Simulation summary

With r²SCAN+rVV10, we obtain for a shorted capacitor of polar (Pca21) Hf0.5Zr0.5O2 (001) between Mo(111) electrodes (8 cation planes thick, ordered alloy, bcc Mo strained to fit the film, abrupt single-domain model, polarization counted from cubic fluorite, at the interface that the polarization points toward) (remark: not checked against measurements; the electrode is strained by up to 6.3%; an electrode reconstructed) a number of contacts per unit area between film O and electrode Mo atoms of 8.8 per nm², a shortest O(film)–Mo(electrode) distance of 2.02 Å, an average contact length d_avg from oxygen in the film to molybdenum in the electrode of 2.15 Å, a number of contacts per unit area between film Hf and electrode Mo atoms of 18.9 per nm², a shortest Hf(film)–Mo(electrode) distance of 2.80 Å and an average contact length d_avg from hafnium in the film to molybdenum in the electrode of 3.40 Å.